DFT results

Q: What does r²SCAN give for CaSc₂Se₄ (space group #227)?
A: The density is 3.86 g cm⁻³, the E_compound − E_competing phases is 88 meV per atom and the cohesive energy of the solid is 4.88 eV/atom.

Task: estimate the phonons alone in PBEsol, at 300 K result for Ti₂NbSb (space group #123).
Answer: electron mean free path at 300 K 5.3 nm

Q: What does r²SCAN give for Lu3Pt2Ga9 (space group Imm2)?
A: The density is 10.13 g cm⁻³, the E_compound − E_competing phases is 43 meV per atom, the cohesive energy of the solid is 4.24 eV/atom and the N(EF) is 0.32 per eV per atom.

Q: What does r2SCAN+U give for CrTiN₂ (space group #166)?
A: The bulk modulus B is 271 GPa.